Computed values

| formula | space group | system | functional | remark | result |
|---|---|---|---|---|---|
| Hf2ZrCN2 | Imm2 | (010) surface, 6.9 Å film | PBE | - | electronic DOS in a window of about ±0.2 eV centered on the Fermi energy 0.285 states/eV per atom |
| alpha-Cr | - | - | LDA | - | electronic DOS in a window of about ±0.2 eV centered on the Fermi energy 0.701 states/eV per atom; average band velocity magnitude at E_F 5.388 10⁵ m/s |
| NbNiAl₂ | I4̄m2, no. 119 | - | PBE | - | electronic DOS in a window of about ±0.2 eV centered on the Fermi energy 0.847 states/eV per atom; average band velocity magnitude at E_F 2.907 10⁵ m/s |
| RuCuAg | I4mm, no. 107 | (100) face, 6.6 Å thin film | PBEsol | - | electronic DOS in a window of about ±0.2 eV centered on the Fermi energy 0.762 states/eV per atom |
| BaCuInH₆ | F4̄3m, no. 216 | (110) face, 10.8 Å thin film | PBE+D4 | - | electronic DOS in a window of about ±0.2 eV centered on the Fermi energy 0.168 states/eV per atom |
| HfTe₃ | P2₁/m, no. 11 | nanosheet, 1 ML | PBEsol | - | electronic DOS in a window of about ±0.2 eV centered on the Fermi energy 0.339 states/eV per atom |
| HfN | P6₃/mmc, no. 194 | (101̄0) face, 10.8 Å thin film | vdW-DF-C09 | - | electronic DOS in a window of about ±0.2 eV centered on the Fermi energy 0.369 states/eV per atom |
| L12 ScIr3 | Pm-3m | (111) surface, 11.2 Å film | PBEsol | - | electronic DOS in a window of about ±0.2 eV centered on the Fermi energy 1.035 states/eV per atom |
| WIrO₄ | P2₁/c, no. 14 | (001) face, 10.4 Å thin film | PBEsol | doubtful | electronic DOS in a window of about ±0.2 eV centered on the Fermi energy 0.284 states/eV per atom |
| W₂Si₃Ge | Amm2, no. 38 | (010) face, 9.1 Å thin film | LDA | doubtful | electronic DOS in a window of about ±0.2 eV centered on the Fermi energy 0.493 states/eV per atom |
| AgCu₂ | P3̄m1, no. 164 | - | PBEsol | - | electronic DOS in a window of about ±0.2 eV centered on the Fermi energy 0.291 states/eV per atom; average band velocity magnitude at E_F 11.12 10⁵ m/s |
| ZrTiGeSi₃ | C2, no. 5 | (100) face, 8.7 Å thin film | PBEsol | - | electronic DOS in a window of about ±0.2 eV centered on the Fermi energy 0.473 states/eV per atom |
| AgInCuSn | Pmn2₁, no. 31 | (100) face, 4.1 Å thin film | PBEsol+D3(BJ) | doubtful | electronic DOS in a window of about ±0.2 eV centered on the Fermi energy 0.450 states/eV per atom |
| SiTe₂ | P3̄m1, no. 164 | nanosheet, 1 ML | PBE+D3(BJ) | - | electronic DOS in a window of about ±0.2 eV centered on the Fermi energy 0.441 states/eV per atom |
| ZrSnSe₄ | P2/m, no. 10 | nanosheet, 2 monolayers | optB88-vdW | - | electronic DOS in a window of about ±0.2 eV centered on the Fermi energy 0.234 states/eV per atom |
| Ru2PtNi | C2/m | (010) surface, 5.4 Å film | PBE | - | electronic DOS in a window of about ±0.2 eV centered on the Fermi energy 1.880 states/eV per atom |
| rutile VO2 | P42/mnm | (100) surface, 9.1 Å film | PBE | - | electronic DOS in a window of about ±0.2 eV centered on the Fermi energy 0.649 states/eV per atom |
| PtPdGeSi | Pmn2₁, no. 31 | - | PBEsol | - | electronic DOS in a window of about ±0.2 eV centered on the Fermi energy 0.255 states/eV per atom |
| Fe₂Ni | P3̄m1, no. 164 | (101̄0) face, 3.5 Å thin film | PBE | - | electronic DOS in a window of about ±0.2 eV centered on the Fermi energy 1.201 states/eV per atom; spin polarisation near the Fermi level -71.35 %; largest on-site spin moment 2.833 Bohr magnetons |
| ZrTiGe₂ | Amm2, no. 38 | - | LDA | - | electronic DOS in a window of about ±0.2 eV centered on the Fermi energy 0.415 states/eV per atom; average band velocity magnitude at E_F 3.802 10⁵ m/s |
| Ti4C3N | R-3m | (11-20) surface, 4.6 Å film | PBE | - | electronic DOS in a window of about ±0.2 eV centered on the Fermi energy 0.506 states/eV per atom |
| Au₃CuSn₄ | C2/m, no. 12 | - | PBEsol | - | electronic DOS in a window of about ±0.2 eV centered on the Fermi energy 0.324 states/eV per atom |
| Ti₂NbCN₂ | P3̄m1, no. 164 | (101̄0) face, 7.9 Å thin film | optB88-vdW | - | electronic DOS in a window of about ±0.2 eV centered on the Fermi energy 0.400 states/eV per atom |
| Au | Fm-3m | (311) surface, 11.1 Å film | r2SCAN+D4 | - | electronic DOS in a window of about ±0.2 eV centered on the Fermi energy 0.297 states/eV per atom |